Computed values

| compound | case | method | remark | result |
|---|---|---|---|---|
| clean Si(001)-2x1, rebonded SB-stepped | reaction Si2H6(g) → Si2H5* + H* (dissociative adsorption) at two neighbouring rebonded atoms at a step's foot (bare Si and bare Si), 4.73 nm² slab cell | transition-state theory on RPBE//r²SCAN+rVV10 | r2SCAN+rVV10 missed its lab check on barriers; the steps were kept buckled, though a level form with spins is lower in some methods | log10 of the reaction rate per free site in s⁻¹ from the gas at 1 Torr and 400 °C -0.6; log10 of the reaction rate per free site in s⁻¹ from the gas at 1 Torr and 600 °C 0.0; log10 of the reaction rate per free site in s⁻¹ from the gas at 1 Torr and 800 °C 0.3; log10 of the reaction rate per free site in s⁻¹ from the gas at 1 Torr and 1000 °C 0.6 |
| fluorinated α-Al2O3(0001) with 15.3×10¹⁴ bridging F/cm², after adsorbing 0.7×10¹⁴ HF/cm² | removal of one surface atom as AlF3(g), lateral cell area of 1.37 nm² | rev-vdW-DF2//r²SCAN+rVV10 | not checked against measurements; an upper bound | minimum removal energy over the sites sampled, any ligands coming from the surface 3.09 eV |